Calculated properties

crystal	symmetry	case	functional	strain energy [meV/atom]	direction-averaged in-plane stress σip (positive for tension) [GPa]
BaSrHfTiO6	No. 216	(001) biaxial strain, ε = -0.75%	WC	1.976	-2.999